TiGa3 (Pm-3m), at the lattice parameters of TiAl3 by MACE-MPA-0 (machine-learned potential) => bulk modulus K 114 GPa
AgCuIn4 (C2/m) by HISS => computed band gap Eg 0.00 eV
Hf2GeSiO8 (P2/m) by MS1 => CBM effective mass 0.45 m0
Mg2PbCl6 (P-31m), +1.5% biaxial strain in the (0001) plane by GGA-PBEsol => mean atomic volume 24.9 Å^3/atom
TaMoIr2Co4 (Amm2) by GGA-PBEsol => electronic DOS in a window of about ±0.2 eV centered on the Fermi energy 0.780 states/eV per atom, spin polarization P close to the Fermi level 2.29 %, G_VRH 158.2 GPa, E_VRH 404.7 GPa, maximum site-projected spin moment 0.192 μB, νH 0.279
YScTa2O8 (I-4) by r2SCAN meta-GGA => mean atomic volume 11.7 Å^3/atom
Cu3AgGa2Al2Te8 (C2), -0.8% biaxial strain parallel to (001) by r2SCAN meta-GGA => mean atomic volume 27.9 Å^3/atom
MnFe2Si (P4/mmm), parallel spins by LDA (VWN) => electronic DOS in a window of about ±0.4 eV centered on the Fermi energy 0.812 states/eV per atom, spin polarization P close to the Fermi level 73.09 %, maximum site-projected spin moment 2.450 μB
Ag5Tl3 (C2/m) by PET-OMat-S (machine-learned potential) (remark: doubtful: it relaxed to a cell whose proportions differ from the given one's by over 8%) => bulk modulus K 52 GPa
MnGa2Al6 (P-62m), +2% uniaxial strain parallel to [0001] by DFT-LDA (remark: doubtful) => electronic DOS in a window of about ±0.2 eV centered on the Fermi energy 0.348 states/eV per atom
FeIrAs (P-62m) by TM => electronic DOS in a window of about ±0.2 eV centered on the Fermi energy 0.540 states/eV per atom, spin polarization P close to the Fermi level -58.54 %, maximum site-projected spin moment 2.368 μB
SnSc6Te10 (R-3m), +1.5% biaxial strain parallel to (0001) by r2SCAN+D3(BJ) => energy relative to the unstrained structure 3.583 meV/atom, average in-plane stress (σxx + σyy)/2 (tensile > 0) 1.243 GPa